First-principles data

crystal, space group, case, theory, remark, result
"gallium zinc oxide (amorphous, 1 Ga per 5 Zn)", -, "Zn atom (bonded to 4 O; 2.95 Å from the defect) at interstitial H (charge -1; as a hydroxyl; nearest metals Zn at 2.4 Å, Zn at 2.4 Å, Zn at 2.4 Å, Ga at 2.9 Å and Zn at 2.9 Å)", LAK on r2SCAN geometries, "such values missed their lab check; a learned potential made the glass; metals trap two of the electrons, and in HSE06 such forms are almost never as stable as charge +1", C_Q (e²qQ/h) of ⁶⁷Zn 21.7 MHz
oxidation by aqueous peracetic acid (PAA) of the Si-H bond in silicon modeled as a Si(SiH₃)F₂-H cluster, -, multistep oxidation in 1 M etchant with 3 extra explicit solvent waters, r2SCAN-D4/SMD//B3LYP-D4, this method missed its lab check, "reactant-complex free energy at 25 °C, referenced to the free reactants 22.6 kJ mol⁻¹; free energy of TS1 (Si–O formation with H transfer) relative to the isolated reactants at 25 °C 20.5 kJ mol⁻¹; Gibbs free energy of the intermediate (adduct) relative to the separated reactants at 25 °C 19.2 kJ mol⁻¹; second transition-state free energy at 25 °C for oxygen–hydrogen bond formation with hydrogen transfer and cleavage of the Si–H and O–O bonds, referenced to infinitely separated reactants 21.2 kJ mol⁻¹; ΔG of the product complex vs. separated reactants (25 °C) -439.1 kJ mol⁻¹"
surface reaction cyclo[CH(O)CHCHCHCHCH](ads) → C₆H₆(ads) + O(ads) on Ru(101̄1), -, -, optB88-vdW//rev-vdW-DF2, not checked against measurements, ΔE_rxn (species adsorbed separately) -1.09 eV
gas-phase reaction ZrEt(OMe)3 → ZrEt(OMe)2 + OMe, -, -, PBE0-D3(BJ), not checked against measurements, BDE_298 467.0 kJ mol⁻¹; reaction entropy at a temperature of 298 K and a pressure of 1 bar 165 J/(mol K)
elementary step (CH₃)₃CNH* + * → (CH₃)₃CN* + H* on Mo₅Si₃(110) with Si termination, -, -, rev-vdW-DF2, not checked against measurements, ΔE_rxn (species adsorbed separately) -0.33 eV
CNH₂ on Si-terminated tetragonal WSi₂(112), -, -, rev-vdW-DF2, this method missed its lab check, "formation energy taking CH₄(g), NH₃(g) and H₂(g) as reference states 1.58 eV"
the gas-phase dissociative electron attachment e⁻ + S(OH) → S⁻ + OH, -, -, ωB97M-V//ωB97X-D3(BJ), not checked against measurements, thermochemical reaction threshold ΔE(0 K) 1.25 eV
bare copper(111), -, "bis(ethylcyclopentadienyl)ruthenium adsorbed on a full inhibitor layer of CF3COOH (bound by CF3COOH → C2O2F3* + ½ H2; 6.1 per nm²), less one molecule per cell,, A = 1.48 nm², P = 10 Pa", transition-state theory on rev-vdW-DF2//r2SCAN+rVV10, "not checked against measurements; the adsorbed precursor is ionized, so this holds only at about one per cell; with estimated vibrations", "base-10 logarithm of the equilibrium fractional coverage of the intact adsorbate at 250 °C, without reactions -6.2"
monoclinic hafnium(IV) oxide, -, "point defect N_{O}, O site (4 × Hf, 2.14–2.25 Å), q = -1", r²SCAN, -, "⟨q_Bader⟩ over 3 O atoms at 3.0 Å from the defect centre -1.29 e; net atomic charge from Bader analysis for one O atom 3.3 Å from the center of the defect -1.30 e; net Bader charge of one oxygen atom located 3.6 Å from the center of the defect, for the lower-valued of 2 kinds of site there -1.36 e; q_Bader(O) for one atom 3.6 Å from the defect center (higher of 2 distinct values at this distance) -1.30 e; net atomic charge from Bader analysis for one O atom 4.0 Å from the center of the defect -1.30 e; net atomic charge from Bader analysis for one O atom 4.3 Å from the center of the defect -1.30 e"
the gas-phase dissociative electron attachment e⁻ + HfF3(NH2) → HfF2(NH2) + F⁻, -, -, B2GP-PLYP-D3(BJ)//ωB97X-D3(BJ), not checked against measurements, thermochemical reaction threshold ΔE(0 K) 3.55 eV
isolated Be⁰–La⁰ atom pair, -, "lowest-energy state found, zero impact parameter, as a function of c.m. collision energy", scalar-relativistic CCSD(T), "not checked against measurements; less sure, as one determinant describes the pair poorly", classical turning point at 3 eV 1.790 angstrom
the gas-phase dissociative ionization e⁻ + GaMe2(NC4H8) → GaMe(NC4H8) + CH3⁺ + 2 e⁻, -, ligand: pyrrolidino, B2GP-PLYP-D3(BJ)//ωB97X-D3(BJ), not checked against measurements, thermochemical reaction threshold ΔE(0 K) 13.00 eV
vanadium disilicide (VSi₂), #180, off-center substitutional O at the V site, r²SCAN, -, relaxation volume in a 243-site supercell 3.3 Å³; shortest defect–Si distance 1.74 angstrom; displacement of the O defect atom from its site center 1.24 angstrom; Bader charge of the O defect atom -1.77 e
polar orthorhombic (Pca21) HfO2 with Ta on 12.5% of the cation sites and compensating vacancies on 3.12% of the cation sites, -, "stress-free, one quasi-random Hf27Ta4O64 cell, lowest unconstrained path found for polarization reversal in 32 formula units", HSE06 on r2SCAN+rVV10 geometries, -, calculated electronic band gap (at the transition state) 5.17 eV
w-AlN:Sc with Sc at 27.1% of cation sites, -, "(0001) film, equibiaxial strain +1%, one SQS realization, cell contents Al₃₅Sc₁₃N₄₈", r²SCAN, not checked against measurements, a lattice parameter 3.264 angstrom; c lattice parameter 4.966 angstrom
α-AlF₃(011̄2) at its fivefold-coordinated site, -, "reaction Al* + F* + HCOOH(g) → Al(HCOO)* + HF(g) at a top Al atom (originally bonded to 5 F), 1.92 nm² surface cell", r2SCAN+rVV10, not checked against measurements, ligand-uptake reaction energy -1.12 eV
alpha-aluminum(III) oxide, #167, "point defect Hf_{Al}, spin-1/2 center with charge 0 and roughly C3 symmetry", r2SCAN on HSE06 geometries, -, total net spin on aluminum atoms 0.05 electrons; total net spin on hafnium atoms 0.61 electrons; total net spin on oxygen atoms 0.34 electrons
the gas-phase dissociative electron attachment e⁻ + C2F5CH2OH → CF3CF2CH2⁻ (much stretched) + OH, -, "parent molecule: 2,2,3,3,3-pentafluoro-1-propanol", PBE0-D3(BJ)//ωB97X-D3(BJ), not checked against measurements, thermochemical reaction threshold ΔE(0 K) 2.28 eV
T-phase (P42/nmc) ZrO₂ (101) film with 5 layers of metal ions and vacuum on both sides, -, "4 adsorbed H₂O per face per 45 Å² surface unit cell, indices based on a 3.6 × 3.6 × 5.2 Å unit cell", one-shot HSE06 on r2SCAN+rVV10 orbitals and geometries, the same calculation in r2SCAN+rVV10 missed its lab check, "γ_surf (mean of both faces, relative to the crystal and free H2O at 0 K) -0.17 J/m²; reaction energy per H₂O taken up by the bare film (negative if exothermic) -0.947 eV"
gas-phase DEA reaction SbOBr₃ + e⁻ → SbOBr₂ + Br⁻, -, -, B2GP-PLYP-D3(BJ)//ωB97X-D3(BJ), not checked against measurements, thermochemical reaction threshold ΔE(0 K) -0.90 eV
amorphous InGaZnO4 (cooled at 3 K/ps), -, "Zn atom (bonded to 4 O at 1.90 to 2.08 Å), defect-free, quenched sample 5", r²SCAN, such values missed their lab check; a learned potential made the glass, C_Q (e²qQ/h) of ⁶⁷Zn -19.5 MHz; asymmetry parameter of the nuclear quadrupole interaction 0.66
monoclinic P21/c Hf₀.₅Zr₀.₅O₂ doped with 6.25% Ge on the cation sites, -, "film constrained in plane to the (111) net of the polar phase, biaxially strained by -1%, own lowest-energy orientation, alloy modeled by one Hf₁₅Zr₁₅Ge₂O₆₄ SQS", LDA, not checked against measurements; the monoclinic phase is strongly distorted, "direction-averaged clamped-strain static permittivity 22.1; out-of-plane static dielectric constant at constant strain, long axis about 55° and twofold axis about 55° off the film normal, the normal lying in its acute angle 21.1; average high-frequency dielectric constant ε∞ 5.11; smallest principal component of the clamped static dielectric tensor 16.3; middle eigenvalue of the static dielectric tensor at fixed strain 21.8; largest principal static dielectric constant at fixed strain 28.3"
[In(H₂O)₆]^3+ + C₂H₃N₃ <=> [In(C₂H₃N₃)(H₂O)₅]^3+ + H₂O (aqueous), -, "ligand, in any protonation state: 1,2,4-triazole", ωB97M-V/C-PCM//B3LYP-D4 with no outer waters, the same calculation in ωB97M-V/SMD missed its lab check, log₁₀ K_bind (25 °C) 5.0
amorphous oxide with a metal composition of In:Ga:Zn = 3:1:2, -, "O atom (bonded to 2 In, 1 Ga and 1 Zn at 1.81 to 2.48 Å), non-defective cell, melt-quench realization 2", r2SCAN with semicore states, such values missed their lab check; a learned potential made the glass, ¹⁷O quadrupolar coupling constant C_Q -2.99 MHz
near-interface Al_In plus H in an a-HfO₂/a-In₂O₃ stack, -, 0.3 Å from interface 1 on the amorphous In₂O₃ side, r²SCAN, one site in one model; not checked against measurements, "E_bind (> 0 if bound) relative to interstitial H 4.9 Å into amorphous In₂O₃, EF at VBM (a-In₂O₃) -0.50 eV; binding energy (positive if bound) relative to interstitial H 4.9 Å into the amorphous In₂O₃, Fermi level at mid-gap of amorphous In₂O₃ -0.50 eV; E_bind (> 0 if bound) relative to interstitial H 4.9 Å into amorphous In₂O₃, EF at CBM (a-In₂O₃) -0.50 eV"
amorphous HfO₂ layer between (001)-oriented TaN electrodes with an additional 4.8 oxygen atoms per square nanometre, -, mean line of the regular O atoms 3 to 5.5 Å from the metal in the amorphous HfO2 in a stack, PBEsol on r2SCAN geometries, "one small model of the interface; the stack has a lower, rebuilt form", SD of the initial-state O 1s CLS over atomic sites 0.27 eV
gas-phase ion-pair formation e⁻ + Co(CO)(NO)(CNMe) → Co(CO)(NO)⁺ + CNMe⁻ (as loosely held pieces) + e⁻, -, CNMe: methyl isocyanide, r2SCAN-D4//ωB97X-D3(BJ), not checked against measurements, thermochemical reaction threshold ΔE(0 K) 9.89 eV
gas-phase reaction [InFCl2]2 → 2 InFCl2, -, -, a collision-limit estimate on CCSD(T)//PBE0-D3(BJ), not checked against measurements, log10 of the upper-bound first-order rate constant (s⁻¹) in the high-pressure limit at 200 °C -2.4; log10 of the upper-bound first-order rate constant (s⁻¹) in the high-pressure limit at 300 °C 1.4; log10 of the upper-bound first-order rate constant (s⁻¹) in the high-pressure limit at 400 °C 4.1
tantalum heminitride (Ta₂N), #164, "randomly distributed substitutional Al on Ta sites, concentration 5% on the tantalum sublattice, 3.0 per 100 sites overall", PBEsol, -, density of states at the Fermi level 0.38 states/(eV atom)
wurtzite AlN with B on 4.17% of the cation sites, -, "(0001) film at +3% biaxial strain, one quasi-random Al46B2N48 cell, single domain", PBEsol, not checked against measurements, elastic tensor component C11 332 GPa; elastic tensor component C12 98 GPa; elastic tensor component C13 107 GPa; elastic tensor component C33 272 GPa; elastic tensor component C44 123 GPa
gas-phase ligand exchange between SiBr₄ and Zn(C₂H₅)₂ to form SiBr₃CH₂CH₃ and Zn(C₂H₅)Br, -, -, ωB97M-V//ωB97X-D3(BJ), -, Eckart κ(T) for the highest transition state at T = 100 °C 1; Eckart κ(T) for the highest transition state at T = 200 °C 1; Eckart κ(T) for the highest transition state at T = 300 °C 1; Eckart κ(T) for the highest transition state at T = 400 °C 1
gas-phase dissociative electron attachment e⁻ + AlHEt → AlH⁻ + C2H5, -, -, B2GP-PLYP-D3(BJ)//ωB97X-D3(BJ), not checked against measurements, thermochemical reaction threshold ΔE(0 K) 1.60 eV